First-principles data

PBEsol gives ordered Hf₀.₇₅Zr₀.₂₅SiSe₀.₅S₀.₅ in I4mm a formation enthalpy of -1.18 eV per atom.
PET-OMAD-S (machine-learned potential) gives an ultrathin sheet of ZrSnSe₄ in C2/m (1 ML) (remark: doubtful: it includes the strain energy of another functional's geometry) a formation enthalpy of -0.78 eV per atom.